Calculated properties

GdGa in Cmcm, no. 63, (001) biaxial strain, ε∥ = +1%, ε⊥ = 0 by DFT (PBEsol) -> mean distance to the closest neighbouring atom 2.827 Å, minimum distance from Gd to its nearest neighbors 3.060 Å, largest Gd–ligand distance in the first coordination shell 3.188 Å
ZrSiO4 in F-43m, no. 216, in the TiSiO4 lattice by DFT (PBEsol) -> mean distance to the closest neighbouring atom 1.614 Å, ⟨dNN⟩ (Zr site, 4-fold coordination) 1.860 Å
RhPtCo3Al10 in Pm, no. 6, (001) biaxial strain, ε∥ = +2.25%, ε⊥ = 0 by DFT (PBEsol) -> mean distance to the closest neighbouring atom 2.468 Å, minimum distance from Co to its nearest neighbors 2.393 Å, largest Co–ligand distance in the first coordination shell 2.715 Å
pre-perovskite PbTiO3 in I4/m, no. 87, (001) biaxial strain, ε∥ = +3%, ε⊥ = 0 by DFT (PBEsol) -> mean distance to the closest neighbouring atom 1.921 Å, minimum distance from Ti to its nearest neighbors 1.776 Å, largest Ti–ligand distance in the first coordination shell 1.953 Å
In3AlSb3As in Pm, no. 6, uniaxial ε_[010] = +3.6%, ε⊥ = 0 by DFT (PBE) -> mean distance to the closest neighbouring atom 2.753 Å, minimum distance from As to its nearest neighbors 2.678 Å, largest As–ligand distance in the first coordination shell 2.762 Å
Si2GeO6 in C222, no. 21, (001) biaxial strain, ε∥ = +2.25%, ε⊥ = 0 by DFT (PBEsol) -> mean distance to the closest neighbouring atom 1.646 Å, minimum distance from Ge to its nearest neighbors 1.747 Å, largest Ge–ligand distance in the first coordination shell 1.747 Å
Ga2Al5P2As5 in R3m, no. 160, uniaxial ε_[1-100] = -4.5%, ε⊥ = 0 by DFT (PBE) -> mean distance to the closest neighbouring atom 2.395 Å, minimum distance from Al to its nearest neighbors 2.367 Å, largest Al–ligand distance in the first coordination shell 2.458 Å
MoCoNiSi3 in R3m, no. 160, (0001) biaxial strain, ε∥ = +1.6%, ε⊥ = 0 by DFT (PBEsol) -> mean distance to the closest neighbouring atom 2.361 Å, minimum distance from Ni to its nearest neighbors 2.352 Å, largest Ni–ligand distance in the first coordination shell 2.509 Å
TiSi2O6 in C222, +3% biaxial strain in the (001) plane, other dimensions held by DFT (PBE) -> mean distance to the closest neighbouring atom 1.681 Å, minimum distance from Si to its nearest neighbors 1.659 Å, largest Si–ligand distance in the first coordination shell 1.663 Å
HfZr2CrF12 in R-3m, no. 166, in the HfZr2MoF12 lattice by DFT (PBEsol) -> mean distance to the closest neighbouring atom 2.017 Å, ⟨dNN⟩ (Cr site, 6-fold coordination) 2.123 Å
BaZrIn6 in P4/mmm, +2% uniaxial strain along [001], other dimensions held by DFT (PBEsol) -> mean distance to the closest neighbouring atom 3.201 Å, minimum distance from Ba to its nearest neighbors 3.280 Å, largest Ba–ligand distance in the first coordination shell 3.467 Å
IrPtCo2Cu2 in P3m1, +1.5% uniaxial strain along [0001], other dimensions held by DFT (PBEsol) -> mean distance to the closest neighbouring atom 2.545 Å, minimum distance from Pt to its nearest neighbors 2.625 Å, largest Pt–ligand distance in the first coordination shell 2.706 Å